crystal  symmetry  functional  calculated band-gap energy [eV]  experimental value
CaTiO₃  R3̄c  r2SCAN+U  2.96  CaTiO3 (perovskite, Pnma): band gap 3.56 eV
BaSc₂ZrS₆  C2/m  DD-r2SCANH with spin-orbit coupling  2.77  -
NaZn5S5I  Pca21  HSE06  3.57  -
Ni₆GaGe₂Sb  Cmcm  r²SCAN  0.00  -